{"compound": "Sc5ZrPd6", "space_group": "No. 71", "method": "DFT (r2SCAN)", "average Bader volume of Sc [Å^3]": 11.0, "average Bader volume of Zr [Å^3]": 14.0, "average Bader volume of Pd [Å^3]": 24.6}
{"compound": "ordered BaAu2Ga1.5Al0.5", "space_group": "No. 115", "method": "DFT (r2SCAN)", "occupation n_4p per Ga atom": 2.5, "occupied Ga 4p band centre relative to EF [eV]": -2.84, "occupation n_3p per Al atom": 2.4, "occupied Al 3p band centre relative to EF [eV]": -2.91}
{"compound": "C8H14CoO12", "space_group": "P-1", "method": "r²SCAN+U+rVV10 shifted to the HSE06 gap", "threshold energy for direct absorption of 1 per micrometer [eV]": 3.19, "calculated blueshift of the absorption onset from the bandgap [eV]": 0.05, "threshold energy for direct absorption of 10 per micrometer [eV]": 4.61, "linear absorption coefficient (direct transitions, 589 nm) [per μm]": 0.00, "ideal solar cell efficiency for a 0.5 μm thick absorber with direct absorption only [%]": 2.3}
{"compound": "BaAl2Se4", "space_group": "No. 125", "method": "r²SCAN+rVV10", "enthalpy of formation [eV/atom]": -1.5}
{"compound": "YSc2Al2", "space_group": "No. 63", "method": "DFT (r2SCAN)", "plasma energy [eV]": 2.76, "rms electron group velocity at EF [×10⁵ m/s]": 3.23, "ρ0 × λ [×10⁻¹⁶ Ω m²]": 22.1, "smallest principal plasma frequency [eV]": 1.94, "ωp,max [eV]": 3.38, "resistivity scaling figure of merit ρλ for the best axis [×10⁻¹⁶ Ω m²]": 14.2}
{"compound": "CaCu2Ge2", "space_group": "No. 139", "method": "DFT (r2SCAN)", "plasma energy [eV]": 6.01, "rms electron group velocity at EF [×10⁵ m/s]": 8.99, "ρ0 × λ [×10⁻¹⁶ Ω m²]": 12.4, "smallest principal plasma frequency [eV]": 5.47, "ωp,max [eV]": 6.97, "resistivity scaling figure of merit ρλ for the best axis [×10⁻¹⁶ Ω m²]": 9.60}
{"compound": "Ti2ReZn", "space_group": "No. 123", "method": "DFT (r2SCAN)", "ρλ product along the least favorable axis [×10⁻¹⁶ Ω m²]": 13.6}
{"compound": "SrCa2Cu2Ge2", "space_group": "No. 166", "method": "DFT (r2SCAN)", "PDOS(EF) of strontium 4d orbitals per eV per atom of Sr": 0.29, "PDOS(EF) of calcium 3d orbitals per eV per atom of Ca": 0.45, "PDOS(EF) of copper 3d orbitals per eV per atom of Cu": 0.085, "PDOS(EF) of germanium 4s orbitals per eV per atom of Ge": 0.005, "PDOS(EF) of germanium 4p orbitals per eV per atom of Ge": 0.24}
{"compound": "CaNiSn3", "space_group": "No. 65", "method": "DFT (r2SCAN)", "electric field gradient Vzz at Ca [×10²¹ V/m²]": -0.60, "EFG asymmetry (Ca)": 0.78, "magnitude of the Ca quadrupole coupling constant [MHz]": 0.590, "highest Ca NQR frequency [MHz]": 0.118, "electric field gradient Vzz at Ni [×10²¹ V/m²]": -3.30, "EFG asymmetry (Ni)": 0.16}
{"compound": "Hf2Co7", "space_group": "Fmmm", "method": "DFT (r2SCAN)", "electronic DOS at the Fermi energy [per eV per atom]": 0.93}
{"compound": "K2TlInI4", "space_group": "No. 10", "method": "hybrid DFT (HSE06)", "calculated energy gap [eV]": 3.3}
{"compound": "TlNbWO6", "space_group": "Imma", "method": "r²SCAN shifted to the HSE06 gap", "threshold energy for direct absorption of 1 per micrometer [eV]": 4.44, "calculated blueshift of the absorption onset from the bandgap [eV]": 0.27, "threshold energy for direct absorption of 10 per micrometer [eV]": 4.64, "linear absorption coefficient (direct transitions, 589 nm) [per μm]": 0.00, "ideal solar cell efficiency for a 0.5 μm thick absorber with direct absorption only [%]": 0.0}
{"compound": "Mg4RhPt2", "space_group": "No. 166", "method": "DFT (r2SCAN)", "real part of the dielectric function at 633 nm": -8.9, "imaginary part of the dielectric function at 633 nm": 17}
{"compound": "La2NiSn6", "space_group": "Amm2", "method": "DFT (r2SCAN)", "elastic tensor component C11 [GPa]": 105, "elastic tensor component C12 [GPa]": 43.6, "elastic tensor component C13 [GPa]": 37.2, "elastic tensor component C22 [GPa]": 122, "elastic tensor component C23 [GPa]": 36.5, "elastic tensor component C33 [GPa]": 128}
{"compound": "NaMnNpBr6", "space_group": "P-31c", "method": "r²SCAN+U+rVV10", "distance between the nearest manganese and bromine atoms [Å]": 2.70, "distance between the nearest neptunium and bromine atoms [Å]": 2.89, "distance between the nearest sodium and bromine atoms [Å]": 2.96}
{"compound": "RaSi(PO4)2", "space_group": "No. 12", "method": "DFT (r2SCAN)", "distance between the nearest phosphorus and oxygen atoms [Å]": 1.52, "distance between the nearest silicon and oxygen atoms [Å]": 1.73, "distance between the nearest radium and oxygen atoms [Å]": 2.84}